First-principles data

In$_4$NPAs$_2$ (R3m, No. 160), -1% strain applied along the [1-100] axis by HSE -> density of states within about 0.2 eV of the Fermi level 0.056 states/eV per atom, energy relative to the unstrained cell 0.530 meV/atom, uniaxial stress, positive in tension -0.734 GPa
FeRhNi4 (Amm2) by r²SCAN -> density of states within about 0.2 eV of the Fermi level 0.765 states/eV per atom, spin polarisation near the Fermi level -66.95 %, largest spin moment on one atom 3.176 μB
La$_2$Ga$_3$C (Imm2, No. 44) by r²SCAN -> density of states within about 0.2 eV of the Fermi level 0.431 states/eV per atom
LaRhGa (C2/m, No. 12), constrained to the LaCuGa lattice by DFT-LDA -> density of states within about 0.2 eV of the Fermi level 0.770 states/eV per atom
molybdenum tetraboride (MoB$_4$) (P6$_3$/mmc, No. 194) by r²SCAN -> density of states within about 0.2 eV of the Fermi level 0.125 states/eV per atom
Ta8MnMo (P-1) by r2SCAN+SOC -> density of states within about 0.2 eV of the Fermi level 0.895 states/eV per atom
ordered YP$_{0.25}$Sb$_{0.75}$ (Cmmm, No. 65) by HSE -> density of states within about 0.2 eV of the Fermi level 0.089 states/eV per atom
Mg$_2$ZrIn (P4/mmm, No. 123) by LDA (VWN) -> density of states within about 0.2 eV of the Fermi level 0.609 states/eV per atom